DFT results

As substituting for S in NiRh2S4 (space group I41/amd) (1 in 16) was studied in r²SCAN+rVV10 (remark: doubtful: it includes the strain energy of another functional's geometry), where its substitution energy E_sub equals 0.80 eV. the (0001) hexagonal TaRu3 surface (space group P6_3/mmc, hexagonal) (4.3 Å slab) was studied in r²SCAN+D3(BJ)-ATM, where its calculated bandgap equals 0.00 eV. the (101) tetragonal Sc2BiO2 surface (space group I4/mmm, tetragonal) (3.5 Å slab) was studied in DFT-r2SCAN, where its vacuum work function equals 3.78 eV. The (100) surface of FeCoHfSi2 (space group I-4m2) (5.6 Å film) was studied in DFT-r2SCAN, where its calculated bandgap equals 0.00 eV. the (100) orthorhombic Sr3Al2SnGe surface (space group Imm2, orthorhombic) (6.5 Å slab) was studied in SevenNet-0 (machine-learned potential), where its surface formation energy equals 0.65 J/m^2. An As_S center (site 3 of 5) in monoclinic Mg3Cd3S5Te (space group Cm, monoclinic) (1 out of 15) was studied in mTASK (remark: doubtful), where its net spin magnetic moment per cell equals 0.000 Bohr magnetons and its maximum spin magnetic moment on a single atom equals 0.156 Bohr magnetons. monoclinic Sc2Cr2CSi2 (space group C2/m, monoclinic) was studied in DFT-PBEsol, where its electronic DOS in a window of about ±0.2 eV centered on the Fermi energy equals 0.382 states/eV per atom, its VRH shear modulus G equals 82.88 GPa, its Young's modulus E in the Hill approximation equals 211.4 GPa, its Poisson's ratio (Voigt–Reuss–Hill average) equals 0.275, its isotropic aggregate V_P equals 7.726 km s⁻¹ and its transverse wave speed c_T in a polycrystalline solid equals 4.303 km s⁻¹. Within DFT-PBEsol, tetragonal Hf5Mn4Ga (space group P4/mmm, tetragonal) is found to have a transverse wave speed c_T in a polycrystalline solid of 2.260 km s⁻¹ and a Debye temperature from elastic wave velocities of 300.6 K. the (100) tetragonal Au3Cu surface (space group I4/mmm, tetragonal) (5.9 Å slab) was studied in DFT-r2SCAN, where its ⟨d_NN⟩ equals 2.772 angstrom, its film thickness measured between the outermost atomic centers equals 4.080 angstrom and its separation of the closest pair of atoms equals 2.700 angstrom. An In_Zn center in rhombohedral Zn3Al2Se6 (space group R3, rhombohedral) (doped with 16.7% indium) was studied in r²SCAN+D4, where its net spin magnetic moment per cell equals 0.969 Bohr magnetons and its maximum spin magnetic moment on a single atom equals 0.229 Bohr magnetons. Within DFT-PBEsol, Al substituting for Ga (7-fold site) in Y3Cu2Ga7 (space group C2/m) (1 in 21) is found to have a substitution energy E_sub of 0.00 eV. A neutral Br vacancy in Rb2CdCl2Br2 (space group I4/mmm) (35-atom cell, from the pure elements) was studied in DFT-PBEsol, where its formation energy E_f equals 2.84 eV.